* Sc2SiS in R-3m: hybrid DFT (HSE06) computed VBM–CBM gap 0.00 eV
* Cs2TcI5Br in I4mm: hybrid DFT (HSE06) computed VBM–CBM gap 1.85 eV